Calculated properties

1. ScHfN$_{2}$ (11$\bar{2}$0) surface (R$\bar{3}$m), film thickness 6.3 Å: HSE06 calculated energy band gap 0.0 eV
2. Al (R-3m), (11-20) surface, 11.4 Å film: SCAN+rVV10 calculated energy band gap 0.0 eV; vs measured: bulk Al (Fm-3m): band gap = 0 eV (a metal, no gap)